Calculated properties

compound, symmetry, system, theory, remark, result, experiment
Hg3Au2S4, "P-42c, #112", -, r2SCAN+rVV10, -, bulk modulus K 41 GPa, -
CsAg2F7, "C2/c, #15", -, HSE, -, calculated direct gap Eg^dir 3.09 eV, -
K2MnSe2, Ibam, -, r2SCAN+rVV10, -, calculated direct gap Eg^dir 2.73 eV, -
RaCdBr4, "I41/a, #88", -, r2SCAN+rVV10, -, formation energy per atom -1.7 eV atom⁻¹, -
Rb2NaZrF6, "I4/mmm, #139", -, r²SCAN, the magnetic order is undecided, "maximum local magnetic moment 0.41 μB; magnetization 0.07 T; lowest energy among non-FM spin configurations, referenced to FM 0.0 meV per magnetic atom", -
Ca3Sm2Tc3O12, "P-1, #2", -, HSE, 4f levels left out, calculated direct gap Eg^dir 1.82 eV, -
RbK2Au3As2, "R-3m, #166", -, r2SCAN+rVV10, -, shear modulus 13 GPa; elastic modulus 34 GPa, -
Sr2Au3Cd, "Cm, #8", -, r²SCAN, -, net spin moment 0.0 μB per atom, -
SrAs3, "C2/m, #12", -, r²SCAN, -, cell volume per atom 25 Å³ per atom, -
NaLaAs2, "P21/m, #11", -, HSE, -, net spin moment 0.0 μB per atom, -
Sr2WO4F2, "P-1, #2", "gap: HSE06, wavelength: 589, thickness: 500", "r2SCAN with independent particles and HSE06's gap, where absorption reaches 1 per μm", -, photon energy at which the absorption coefficient reaches 1 μm⁻¹ 6.55 eV, -
Ti3ZnAl6, "Cmmm, #65", treated as non-magnetic, r²SCAN, -, shear modulus 86 GPa; elastic modulus 208 GPa, -
V2O5, "Fdd2, #43", -, GGA-PBEsol, -, mass per unit volume 2.06 g/cc, "V2O5 (rhombic, Pmmn): density 3.357 g/cm³ (291 K)"
Li2Fe3Te2O12, "R-3, #148", -, r2SCAN+U, -, cell volume per atom 10 Å³ per atom, -
AgMnF3, "Imma, #74", -, r2SCAN+U, -, calculated direct gap Eg^dir 1.75 eV, -
Ag5Fe3Ga2S10, "Pm, #6", -, r2SCAN+rVV10, -, net spin moment 0.0 μB per atom, -
Re2Co21B6, "Fm-3m, #225", -, r²SCAN, the magnetic order is undecided, net spin moment 0.8 μB per atom, -
PdCrO4, "Pmn21, #31", -, r²SCAN, -, formation energy per atom -1.2 eV atom⁻¹, -
Ba2Mg(CO3)2(C2O4), P-1, -, PBE0, -, calculated Eg 5.7 eV, -
SnGe2As3, "Cm, #8", -, optB86b-vdW, -, net spin moment 0.0 μB per atom, -
Cs2AgYCl6, "Fm-3m, #225", -, r2SCAN+rVV10, -, mass per unit volume 3.74 g/cc; E_compound − E_competing phases -17 meV/atom; cohesive energy of the solid 3.93 eV atom⁻¹, -
PdCr2O4, "I41/amd, #141", -, r²SCAN, -, net spin moment 0.6 μB per atom, -
CaLu3Au4, "Im-3m, #229", -, r²SCAN, -, net spin moment 0.0 μB per atom, -
GeHCl2F, "P21/c, #14", -, r2SCAN+D4, -, lattice energy (E_latt) 46.6 kJ mol⁻¹, -
MoIr3, Pmmn, -, r²SCAN, -, net spin moment 0.0 μB per atom, -
FeOCl-type ZrNBr, -, -, HSE, -, formation energy per atom -1.8 eV atom⁻¹, -
Gd2NiCu, "Amm2, #38", -, r²SCAN, -, "maximum local magnetic moment 7.17 μB; magnetization 2.07 T; magnitude of the spin polarization at the Fermi level 14 %; lowest energy among non-FM spin configurations, referenced to FM 0.0 meV per magnetic atom", -
Mn2O3, "Pbcn, #60", -, r2SCAN+U, -, calculated direct gap Eg^dir 1.31 eV, "Mn2O3 (ζ, perovskite, P-1): band gap 0.45 eV (direct)"
LiSrAlF6, P-31c, -, HSE, -, net spin moment 0.0 μB per atom, -
CaMg4ZnP4, "P3m1, #156", -, r2SCAN+rVV10, -, low-frequency dielectric constant 17, -
K2LiScSb2, P-4m2, -, PBE0, -, formation energy per atom -0.8 eV atom⁻¹, -
CsZn2(BO3)F2, "R32, #155", -, r²SCAN, -, formation energy per atom -2.4 eV atom⁻¹, -